Computed values

## Ta2N (space group P-31m), S trapped at a vacancy of Ta
r²SCAN results
remark: not checked against measurements; the lowest interstitial has a host atom off its site, which may take a high barrier to reach; in the undisturbed crystal it would dissolve less, bind to vacancies more strongly and perhaps move faster
log₁₀ c_v for 50% S trapping at 100 °C (c_v in vacancies per host atom): -40.5
log₁₀ c_v for 50% S trapping at 400 °C (c_v in vacancies per host atom): -22.8
log₁₀ c_v for 50% S trapping at 800 °C (c_v in vacancies per host atom): -14.6

## transition state of the gas-phase ligand exchange Rh(hfac)(CO)2 + Al(CH3)2Cl → RhCl(CO)2 + Al(hfac)(CH3)2, singlet path; hfac: hexafluoroacetylacetonate
ωB97X-D3(BJ) results
length of the Rh-O bond being cleaved: 2.09 Å
Rh-O Mayer bond order (breaking bond): 0.43
length of the Al-Cl bond being cleaved: 2.21 Å
Al-Cl Mayer bond order (breaking bond): 0.82
incipient Rh–Cl bond distance: 2.69 Å
Mayer bond order of the forming Rh-Cl bond: 0.36

## monoclinic Ni3Sn4 (space group C2/m), Fuchs–Sondheimer p = 0, no grain-boundary scattering, averaged over orientations
PBEsol + a Boltzmann size-effect model results
remark: not checked against measurements; its bulk resistivity comes from a calculation that missed its lab check
295 K resistivity of a square nanowire, 5 nm × 5 nm cross-section: 47.0 μΩ-cm
295 K resistivity of a square nanowire, 10 nm × 10 nm cross-section: 30.4 μΩ-cm
295 K resistivity of a square nanowire, 20 nm × 20 nm cross-section: 22.0 μΩ-cm
295 K resistivity of a square nanowire, 50 nm × 50 nm cross-section: 17.1 μΩ-cm

## substitutional Sc on an Hf site near the amorphous HfO2/amorphous SiO2 interface, 0.0 Å from interface 2 in a-HfO2, coordinated by 7 O
HSE results
remark: one site in one model; the glass itself may hold the carrier; involves a charge at which the stack's own anions bond to each other; this method missed its lab check; includes rebonding
mass-weighted structural difference between the equilibrium geometries in charge states +1 and -1: 10.3 amu^½ Å